First-principles data

PBEsol predicts that ordered Ga0.4Al0.6As in Cm, no. 8 has a formation energy per atom of -0.39 eV atom⁻¹.

HSE06 gives MgSc2C in R-3m, no. 166 a D(E) averaged from about 0.2 eV below to about 0.2 eV above E_F of 0.514 states/eV per atom, an average band velocity magnitude at E_F of 2.970 10⁵ m/s, an isotropic shear modulus μ (Hill approximation) of 43.98 GPa, an isotropic Young's modulus in the Voigt–Reuss–Hill (VRH) scheme of 108.8 GPa, an elastic stiffness constant C11 of 172.0 GPa and an elastic stiffness constant C12 of 46.84 GPa.